Calculations on Na2Gd2Ti3O10 in I4/mmm with HSE06, on the structure from r2SCAN+U, of the electrons alone, at long wavelengths yield a birefringence of 0.113 and a refractive index of 2.068.
Calculations on GeSiSe3 in P21/c, monoclinic with r2SCAN, of the electrons alone, at long wavelengths yield a birefringence of 0.361 and a refractive index of 2.771.
With r2SCANh, of the electrons alone, at long wavelengths, we obtain for Al5Er3O12 in Ia-3d, cubic a birefringence of 0.000 and a refractive index of 1.814. Experimentally, it has a refractive index of 1.857 (garnet, at 589 nm).
With r2SCANh, of the electrons alone, at long wavelengths, we obtain for LaPaTe4 in R-3m a birefringence of 0.139 and a refractive index of 3.417.